{"compound": "YCuPb", "system": "(10-10) film, about 8 Å thick", "method": "MS0", "density of states within about 0.2 eV of the Fermi level [states/eV per atom]": 0.573}